GeBiSbTe4 (R3m) by LDA -> lowest zone-center optical phonon frequency (negative if imaginary) 37.86 1/cm
orthorhombic calcium chloride (Pnnm), (100)-plane biaxial strain: -1% by PBEsol -> lowest zone-center optical phonon frequency (negative if imaginary) 17.51 1/cm, average high-frequency dielectric constant 2.874, mean long-wavelength refractive index 1.695 [experimental value: unstrained CaCl2 (Pnnm): refractive index = 1.52 (at 589 nm, 298 K)]
RbBiO2 (C2/c) by PET-OMAD-S (machine-learned potential) -> lowest zone-center optical phonon frequency (negative if imaginary) 60.16 1/cm
rhombohedral GeSe (R3m), -1% biaxial strain in the (0001) plane by PBEsol -> lowest zone-center optical phonon frequency (negative if imaginary) 82.94 1/cm
Li2BaTa2O7 (I4/mmm) by MACE-MPA-0+D3(BJ) (machine-learned potential) -> lowest zone-center optical phonon frequency (negative if imaginary) 69.90 1/cm
Ti3Ta2Co4Cu (P4mm) by MACE-MPA-0 (machine-learned potential) (remark: doubtful: it relaxed to a cell whose proportions differ from the given one's by over 8%) -> lowest zone-center optical phonon frequency (negative if imaginary) 46.18 1/cm
HfZrSnSiSe8 (Pmmm) by MACE-MPA-0 (machine-learned potential) -> lowest zone-center optical phonon frequency (negative if imaginary) -124.4 1/cm
KH2PO3S (Cm) by PBEsol -> lowest zone-center optical phonon frequency (negative if imaginary) 82.93 1/cm, average high-frequency dielectric constant 2.797, mean long-wavelength refractive index 1.672
cubic strontium titanium oxide (Pm-3m), uniaxial strain ε = +2% along [001] by PET-OMat-S (machine-learned potential) -> lowest zone-center optical phonon frequency (negative if imaginary) -215.0 1/cm
NaInSTe (I212121) by PET-OMat-S (machine-learned potential) (remark: doubtful: it relaxed to a cell whose proportions differ from the given one's by over 8%) -> lowest zone-center optical phonon frequency (negative if imaginary) 54.72 1/cm
Li4AuInGe2 (R-3m) by PET-OMat-S (machine-learned potential) -> lowest zone-center optical phonon frequency (negative if imaginary) 33.22 1/cm
SrIn2TiO6 (R32) by PET-OMat-S (machine-learned potential) -> lowest zone-center optical phonon frequency (negative if imaginary) -298.4 1/cm